## free-standing cubic (P-43m) ZrO$_2$(111) slab with 5 cation layers, 2 O per face in a 45 Å² surface unit cell, each replaced with 2 F
r²SCAN+rVV10 results
remark: not checked against measurements; the film left that phase as it relaxed, and what it became depends on the search
average bond length of 4-fold coordinated surface O: 2.27 Å
average q$_{Bader}$ of surface O bound to 4 cations: -1.35 e